AlH(CH3)2(ad) → Al(CH3)2(ad) + H(ad) on Al/Sc-terminated Al3Sc(111) precovered with 8.6 × 10¹⁴ Cl atoms/cm², 1.16 nm² cell by rev-vdW-DF2 (remark: this method missed its lab check on clean surfaces' barriers; the saddle has no imaginary mode on a rigid slab; the layer rearranges into a higher form than its reference, and a lower one may exist) → Ea from the adsorbed reactant 0.05 eV
H_i in a-In-Zn-O (In:Zn = 1:2), 156-atom sample no. 2, Fermi level at the conduction band minimum, against ½H2 by HISS (remark: a learned potential made the glass; not checked against measurements; includes a lasting rearrangement of the glass) → ΔEf of OH adjacent to two trapped electrons at its lowest-energy site (q = -1) -0.28 eV
H3O⁺-assisted cleavage of the Ge–Si bond by HF in water for the Ge(OH)3-SiH3 cluster model of SiGe, 3 further explicit waters, etchant at 1 mol/L, its parts already together, an alternative to the lowest path found, associative path by LC-ωPBE-D3(BJ)/SMD//B3LYP-D4 (remark: this method missed its lab check; ωB97M-V's barriers for Ge and SiGe are far above those from measured etch rates) → Δ‡G at 25 °C (greatest increase from the reactants or any preceding local minimum) 212.5 kJ mol⁻¹
isolated slab with 6 metal-atom layers built from bulk antipolar Pbca HfO2 in the (001) orientation, indexed on a 10.0 × 5.2 × 5.0 Å cell, with 2 × (O replaced by NH) on each face per 52 Å² cell by one-shot HSE06 on r2SCAN+rVV10 orbitals and geometries (remark: not checked against measurements; the bare film is only metastable) → ΔE_rxn of the bare slab with NH3, evolving H2O, per O exchanged for NH (negative if exothermic) 0.578 eV
amorphous oxide with a metal composition of In:Ga:Zn = 1:4:1, O atom (neighbours Ga at 1.82 Å (which has 4 O), Ga at 1.90 Å (5 O), Ga at 1.96 Å (5 O); 2.24 Å from the defect) at an O vacancy holding one H (charge +1; as H on metal; the missing O was bonded to 1 In and 3 Ga; nearest metals Ga at 1.9 Å, Ga at 2.1 Å, Ga at 2.5 Å, In at 2.5 Å and Ga at 3.2 Å) by DFT (r2SCAN) (remark: not checked against measurements; a learned potential made the glass; without the cell's charged background, about 0.2 eV higher per unit of positive charge; with the core hole its sign may differ) → O 1s binding energy shift in the initial-state approximation, relative to the O mean in the pristine film 0.10 eV, initial-state contribution to the O 1s binding energy shift, referenced to the same atom with no defect present 0.60 eV
single interstitial La atom in a-Mo2C, relaxed from the largest voids, mean over sites by DFT (r2SCAN) (remark: a learned potential made the glass) → La Bader charge at the local minimum 1.13 e, V_Bader(La) at the energy minimum 18.2 Å^3, m_La at the local minimum 0 Bohr magnetons, equilibrium distance between La and the closest atom 2.53 Å
Ta2N in P-31m, cadmium-on-nitrogen substitution (CdN), the lowest of the inequivalent sites by RPBE on r2SCAN geometries (remark: not checked against measurements) → Cd impurity formation energy, referenced to bulk Cd and N2 9.59 eV
reaction Co(iPr-amd)2* → Co(CH3CH(CH3)NC(CH3)NC(CH3)CH3)(iPr-amd)* + H* on Co/Si-terminated CoSi(100) precovered with 2.6 CH3 per nm², 1.56 nm² cell, iPr-amd: N,N'-diisopropylacetamidinate by harmonic transition-state theory on RPBE//rev-vdW-DF2 (remark: a bond is so stretched that an adsorbate may be little more than its pieces; the barrier may be far too high, as the path may not begin at the reactant's lowest pose; may be too fast, as any rise to the separated fragments isn't counted; may be bound too weakly, as this method favours another spin; the reactant is unbound in this method, so this means little) → 200 °C forward rate constant, log10(k/s⁻¹) 7.8, 300 °C forward rate constant, log10(k/s⁻¹) 8.8, 400 °C forward rate constant, log10(k/s⁻¹) 9.6
otherwise H-terminated Si(001)-(2×1), reaction SiH2I2(g) → SiH2I* + I* (dissociative adsorption) at neighbouring atoms of two dimers in one row (bare Si and bare Si), 2.36 nm² cell by HSE06-D3(BJ)//r2SCAN+rVV10 (remark: not checked against measurements) → energy of adsorption before reaction, with negative values for bound states -0.83 eV, E_rxn (product vs. separated reactants) -3.20 eV
third intermediate in the aqueous cleavage of the Si-N bond of Si(NH2)(OH)2-NH2 (a cluster model of silicon nitride) by OH⁻ with N(CH3)4⁺, 3 further explicit waters, etchant at 1 mol/L, its parts already together, associative path; at this point: adduct by B3LYP-D4/C-PCM → Si–N(leaving group) distance 2.061 Å
MgO in Fm-3m, vanadium (V, which isn't a vacancy) on Mg's site, in its lowest form at each charge by hybrid DFT (HSE06) (remark: the supercell may bias an open shell's anisotropy; not checked against measurements) → diagonal component of the isotropic elastic dipole tensor, P11 = P22 = P33 (charge state 0, positive for lattice expansion) 1.8 eV
abstraction SiCl(CH3)3(g) + SiCl3(g) → Si(CH3)3(g) + SiCl4(g) by ωB97M-V//ωB97X-D3(BJ) → Eckart tunneling correction factor for the highest transition state at 100 °C 1, Eckart tunneling correction factor for the highest transition state at 200 °C 1, Eckart tunneling correction factor for the highest transition state at 300 °C 1, Eckart tunneling correction factor for the highest transition state at 400 °C 1
the first intermediate in the aqueous cleavage of the Sn-O bond of SnF3-OSi(OH)3 (a cluster model of a silicate of Sn) by HCl, 3 further explicit waters, etchant at 1 mol/L, its parts already together, a path on which the metal first binds the new group; at this point: with the bond whole and a new group other than water on the metal by ωB97M-V/SMD//B3LYP-D4 → Wiberg bond order between the central Sn and the leaving O 0.53, partial charge on the central Sn from IAO population analysis 1.95 e, IAO partial charge of the leaving oxygen atom -1.05 e, Sn-Cl WBO (newly formed bond) 0.70
amorphous organosilicate dielectric (SiCOH) containing one -CH3 group per silicon atom (simulated as Si22C22O33H66), one NO molecule by transition-state theory on r2SCAN+rVV10 (remark: not checked against measurements; the glass is a bond-switching model; the search can miss sites where the gas takes an electron or reacts; uncertain by an order of magnitude or more; a real film may be far more permeable; in some cells the gas only turns or shifts at the saddle, or the barrier is only a lower bound for its path, or a lower path may be missing, or what the saddle joins is unconfirmed, or the top is approximate, as no saddle converged, or one of the path's saddles is unconfirmed, so the barrier may be too low) → 5-cell median of log₁₀ permeability at 25 °C in the dilute limit, with permeability in mol·m/(m²·s·Pa) -16.9, 5-cell median of log₁₀ permeability at 200 °C in the dilute limit, with permeability in mol·m/(m²·s·Pa) -16.1, 5-cell median of log₁₀ permeability at 400 °C in the dilute limit, with permeability in mol·m/(m²·s·Pa) -15.6
amorphous oxide with a metal composition of In:Ga:Zn = 3:1:2, Zn atom (with a share of the trapped electrons; neighbours O at 2.05, 2.11, 2.11 and 2.33 Å; nearest metal Ga at 2.41 Å; 5.27 Å from the defect) at interstitial H (charge -1; as a hydroxyl; nearest metals Ga at 2.3 Å, In at 2.6 Å, In at 2.8 Å, In at 2.8 Å and Ga at 3.0 Å) by r2SCAN ΔSCF (remark: not checked against measurements; a learned potential made the glass; it may ionize in a larger cell; metals trap two of the electrons, and in HSE06 such forms are almost never as stable as charge +1; without the cell's charged background, about 0.2 eV higher per unit of positive charge) → ΔBE(Zn 2p) relative to the Zn mean in the defect-free film -0.38 eV
P substituting for C close to the interface of SiO2 with the polar 4H-SiC surfaces, 3.8 Å into the 4H-SiC from interface 1, the Si face, (0001), of 4H-SiC against SiO2 by hybrid DFT (HSE06) (remark: one site in one model; shallow levels aren't counted) → stable charge state across the 4H-SiC band gap 1 e
hydroxylated (0001) surface of hexagonal La2O3 with 10.0 OH groups per nm², N atom (in C7H11NZr; bonded to 2 C and Zr; accepting an H bond from O) of the adsorbed product of the step O-H* + O-Zr(C5H5)(NMe2)2* → (O)2Zr(C5H5)(NMe2)* + HNMe2 (earlier: ZrCp(NMe2)3 binds at O-H and loses NMe2 as HNMe2), coverage 0.83 per nm² by PBEsol ΔSCF on r2SCAN+rVV10 geometries (remark: its lab check passed, but had no case like this; one of several forms of this termination; the surface is metastable, as it has a lower form; the product may have lower forms; a little less sure, as it converged slowly) → BE(N 1s) relative to E_vac of the surface prior to adsorption (single-line experimental calibration) 401.13 eV
rutile (TiO2), gallium-vacancy pair (GaTi–VO), charge 0, spin 1/2, about C1 symmetry, nucleus: O with 3 Ti at 1.86 to 2.02 Å, 2.02 Å from the atom with the most spin by hybrid DFT (HSE06) (remark: the defect's images may have set the spin's place; the sign means little, as η is near 1) → oxygen-17 quadrupole coupling constant (QCC) -1.26 MHz, asymmetry parameter of the electric-field-gradient (EFG) tensor 0.98
Ta adatom at a close-packed Nb(110) step by RPBE (remark: the same calculation in r2SCAN+rVV10 missed its lab check on metal adatoms; the slab's magnetism may be an artefact) → energy change on adsorbing a free atom at the step's foot (negative if bound) -6.765 eV
OH-terminated bixbyite In2O3(111) with a bridging OH density of 3.4 nm⁻², surface In atom (bonded to 5 O, and to O of the adsorbate; 1.2 Å below the adsorbate-free surface's top heavy atom; In-O 2.10 to 2.34 Å, In-adsorbate O 2.33 Å) beside intact adsorbed HCOOH, coverage 0.56 per nm² by PBEsol ΔSCF on r2SCAN+rVV10 geometries (remark: its calibration, in a metal, may not carry over; at best metastable, as a reacted form is lower) → BE(In 3d5/2) relative to E_vac of the surface prior to adsorption (single-line experimental calibration) 448.35 eV
reaction Ni(Me-amd)2(g) + 4 (CH3)2NNH2(g) → Ni(s) + 2 C2H2(g) + 12 HCN(g) + 17 H2(g), Me-amd: N,N'-dimethylacetamidinate by r2SCAN+rVV10//rev-vdW-DF2 (remark: this method missed its lab check, putting depositions too far uphill) → reaction energy without zero-point or thermal corrections 26.15 eV, ΔG_rxn (200 °C, each gas at 1 bar) 4.29 eV, ΔG_rxn (300 °C, each gas at 1 bar) 0.69 eV, ΔG_rxn (400 °C, each gas at 1 bar) -2.95 eV
heavily Te-doped GaAlAs2 (P-4m2) with 3.12% substitution on the As sublattice (6.8×10²⁰ cm⁻³), ordered alloy, periodic array of neutral dopants, at the undoped r2SCAN lattice, no spin-orbit coupling by HSE06 on r2SCAN geometries (remark: not checked against measurements; the sampled k-points may miss some valleys) → Fermi energy measured from the bottom of the conduction band 0.381 eV
one Sr atom on free-standing monolayer h-BN with a four-atom hole (one N and its three neighbours) whose 6 rim atoms each carry one H by r2SCAN+rVV10 (remark: this method missed its lab check) → binding energy at the most stable site, relative to the free atom (positive = bound) 0.33 eV, penetration transition-state energy vs. free atom 1.11 eV, most favourable site energy per Sr atom relative to bulk Sr 1.64 eV, E_f of the penetration transition state (μ_Sr = bulk Sr) 3.09 eV, ΔE at the most stable site, relative to an adatom on the defect-free sheet -0.11 eV, transition-state energy of through-layer migration, adatom on the pristine layer as reference 1.33 eV
tetragonal SrTiO3 in I4/mcm, tungsten-on-titanium substitution (WTi), charge +1, spin 1/2, about C1 symmetry, nucleus: O with 1 W at 1.94 Å, 1 Ti at 2.03 Å and 2 Sr at 2.73 to 2.77 Å, 1.94 Å from the atom with the most spin by r2SCAN on HSE06 geometries (remark: some of the distortion may be the host's own; in a test radical the isotropic part was over 25% off the all-electron value) → ¹⁷O hyperfine coupling (Axx + Ayy + Azz)/3 -1.19 MHz, uniaxial hyperfine constant b of the oxygen-17 nucleus (A∥ = a + 2b) -3.27 MHz
amorphous oxide with a metal composition of In:Ga:Zn = 1:3:6, O atom (bonded to 1 Ga and 3 Zn; 2.91 Å from the defect) at interstitial H (charge -1; as H on metal; nearest metals Zn at 1.6 Å, Zn at 1.7 Å, Zn at 2.9 Å, Zn at 3.1 Å and Zn at 3.2 Å) by LAK on r2SCAN geometries (remark: such values missed their lab check; a learned potential made the glass; usually not the lowest form at this charge; includes a lasting rearrangement of the glass) → ¹⁷O C_Q 1.79 MHz
a-InZnO (In:Zn = 5:1), Zn atom (bonded to 4 O; 3.72 Å from the defect) at interstitial H (charge -1; as H on metal; nearest metals In at 1.9 Å, In at 1.9 Å, In at 3.2 Å, In at 3.2 Å and In at 3.5 Å) by DFT (r2SCAN) (remark: such values missed their lab check; a learned potential made the glass; usually not the lowest form at this charge; includes a lasting rearrangement of the glass; the sign means little, as η is near 1) → nuclear quadrupole coupling constant C_Q of ⁶⁷Zn 21.3 MHz, EFG tensor asymmetry 1
Al(CH3)2Cl adsorbed on Al-terminated Al3Ta(110) precovered with 5.7 I per nm², 1.4 nm² cell by r2SCAN+rVV10//rev-vdW-DF2 (remark: the same calculation in rev-vdW-DF2 missed its lab check on clean surfaces) → Ead (negative = bound) -1.07 eV
hydroxylated bixbyite Y2O3(111), with 3.1 bridging OH per nm², after adsorbing 1.0 HCl per nm², removal of one surface atom as H2O(g), 1.94 nm² cell by r2SCAN+rVV10 (remark: not checked against measurements; a rebuilt layer, which a real surface needn't reach; an upper bound) → minimum removal energy over the sites sampled, any ligands coming from the surface 2.02 eV
elementary step CH3CH2I* → CH2CH2I* + H* on C2H5-covered Ru(0001) with 4.9 preadsorbed C2H5 per nm², 1.02 nm² cell by harmonic transition-state theory on RPBE//rev-vdW-DF2 (remark: an adsorbed state may be short-lived; the layer has a lower arrangement that the search missed; the barrier may be too high, as the path starts above the reactants' lowest state; the search may have missed a lower arrangement of the layer) → log10(k_rev/s⁻¹) at 300 °C, per site at unit coverages 9.1
C in Fd-3m, N on C's site next to N on C's site, charge +1, spin 1/2, about D3d symmetry, nucleus: C with 4 C at 1.53 to 1.54 Å, 2.92 Å from the atom with the most spin, mean of 6 alike by r2SCAN on HSE06 geometries (remark: in a test radical the isotropic part was over 25% off the all-electron value) → isotropic ¹³C hyperfine coupling constant 0.36 MHz, ¹³C anisotropic hyperfine parameter b (A∥ = a + 2b) 0.50 MHz
the gas-phase ligand exchange SiHCl3 + Ga(CH3)3 → SiCl3CH3 + GaH(CH3)2 by ωB97M-V//ωB97X-D3(BJ) (remark: not checked against measurements) → enthalpic barrier at 298 K from infinitely separated reactants along the singlet reaction path 94.1 kJ mol⁻¹
gas-phase reaction of CpNi(allyl) with SiCl4 to give CpNiCl and SiCl3CH2CHCH2 by PW6B95-D3(BJ)//ωB97X-D3(BJ) (remark: not checked against measurements) → H(TS) − H(separated reactants) at 298 K on the triplet (S = 1) surface 104.1 kJ mol⁻¹